Computed values

formula  space group  method  result
BaLaCuS₃  Pnma, orthorhombic  the study of doping limits (r2SCAN+rVV10, against HSE06's band edges)  n-type doping limit below the conduction-band bottom 0.42 eV; p-type doping limit above the valence-band top 0.07 eV
Rb₂CdGeSe₄  I-42m, tetragonal  the study of doping limits (r2SCAN, against HSE06's band edges)  n-type doping limit below the conduction-band bottom 1.07 eV
MgZn3Te4  I-42m  the study of doping limits (r2SCAN+rVV10, against HSE06's band edges)  n-type doping limit below the conduction-band bottom 0.45 eV; p-type doping limit above the valence-band top -0.25 eV; lower doping limit -0.25 eV
K₃Na₂AuP₂  P6₃/mmc, hexagonal  the study of doping limits (r2SCAN+rVV10, against HSE06's band edges)  n-type doping limit below the conduction-band bottom 0.483 eV; p-type doping limit above the valence-band top 0.14 eV